Calculated properties

Within PET-OMAD-S (machine-learned potential), antifluorite Na2S in Fm-3m is found to have a v_L (polycrystal) of 5.129 km/s, an aggregate shear-wave velocity V_S of 2.912 km/s and a Debye temperature (elastic) of 339.1 K.